First-principles data

the RPA on the bulk modulus (on r²SCAN's orbitals) run on AsTe (space group No. 225) finished: bulk modulus by the RPA = 68.1 GPa
the RPA on the bulk modulus (on r²SCAN's orbitals) run on CuScSeS (space group No. 12) finished: bulk modulus by the RPA = 72.9 GPa
the RPA on the bulk modulus (on r²SCAN's orbitals) run on ordered ZnSe₀.₂₅S₀.₇₅ (space group No. 160) finished: bulk modulus by the RPA = 74.8 GPa
the RPA on the bulk modulus (on r²SCAN's orbitals) run on Ba3Rh7B2 (space group R-3m) finished: bulk modulus by the RPA = 114 GPa
the RPA on the bulk modulus (on r²SCAN's orbitals) run on Ge₃Te₂Se (space group No. 164) finished: bulk modulus by the RPA = 58.3 GPa
the RPA on the bulk modulus (on r²SCAN's orbitals) run on ordered Hf₀.₅Ti₀.₅C (space group No. 166) finished: bulk modulus by the RPA = 249 GPa
the RPA on the bulk modulus (on r²SCAN's orbitals) run on Ga2Ti7O6 (space group C2/m) finished: bulk modulus by the RPA = 173 GPa
the RPA on the bulk modulus (on r²SCAN's orbitals) run on Ba₄Hf₃O₁₀ (barium hafnium oxide) (space group No. 139) finished: bulk modulus by the RPA = 147.6 GPa
the RPA on the bulk modulus (on r²SCAN's orbitals) run on ordered MgSe₀.₅S₀.₅ (space group No. 115) finished: bulk modulus by the RPA = 56.3 GPa
the RPA on the bulk modulus (on r²SCAN's orbitals) run on Li₈Bi₂Te (lithium bismuth telluride) (space group No. 71) finished: bulk modulus by the RPA = 28.3 GPa
the RPA on the bulk modulus (on r²SCAN's orbitals) run on cubic aluminum antimonide finished: bulk modulus by the RPA = 58.3 GPa [measured: bulk modulus 58.17 GPa]
the RPA on the bulk modulus (on r²SCAN's orbitals) run on BeGeAsP (space group No. 9) finished: bulk modulus by the RPA = 87 GPa